disordered RuO2/Ru(0001) with 3.8 OH nm⁻², a stand-in for ruthenium's native oxide, reaction C6H6N* + H2 → aniline + H* at a full inhibitor layer of aniline (bound by aniline + OH* → C6H6N* + H2O; 3.8 per nm²), simulation cell cross-section 1.57 nm² by r²SCAN+rVV10 (remark: its electronic state is in doubt; one patch of a glass that a learned potential made) => dTS(H–N) of the bond formed in the reaction 1.69 Å, interatomic H–H distance at the TS for a bond that breaks 0.85 Å, dTS(N–Ru) of the bond cleaved in the reaction 2.00 Å, lower bound for the imaginary normal-mode frequency of the first-order saddle point 513 cm⁻¹, zero-point energy of the transition state less that of the separated reactants 0.15 eV
bare Ir(111) vs. methylated a-SiO2 as a SiOCH model (2.8 nm⁻² Si-CH3, 1.4 nm⁻² OH), initial uptake of bis(ethylcyclopentadienyl)ruthenium with no inhibitor, p_precursor = 10 Pa by transition-state theory on optB88-vdW//r²SCAN+rVV10 (no better than guessing on published processes) (remark: r2SCAN+rVV10 missed its lab check on sticking probabilities; first steps on ideal surfaces, not a film's selectivity; one patch of a glass that a learned potential made; the slab may have a lower form; this approach missed its lab check on selectivity; uptake on Ir(111) may be too high; uptake on SiOCH may be too high) => log10 of the uptake selectivity for Ir(111) over SiOCH (ratio of rates) at 250 °C 14.7, log10 of the uptake selectivity for Ir(111) over SiOCH (ratio of rates) at 350 °C 12.4
amorphous Si3N4 with 4.3 NH2 and 4.3 NH per nm², carrying the product of N-H* + Ru(acac)3 → N-Ru(acac)2* + Hacac, H2 adsorbed, 10 Pa gas pressure, 2.33 nm² cell by transition-state theory on rev-vdW-DF2//r²SCAN+rVV10 (remark: not checked against measurements; one patch of a glass that a learned potential made; the slab has a lower form) => log10(θ) at adsorption-desorption equilibrium for the intact molecule, 250 °C, reactions ignored -7.7
Mo(110), with half a layer of O in threefold hollows (2×1), bis(cyclopentadienyl)ruthenium adsorbed, 1.12 nm² cell by optB88-vdW//r²SCAN+rVV10 (remark: not checked against measurements) => molecular adsorption energy, E(surface + molecule) − E(surface) − E(molecule) -0.81 eV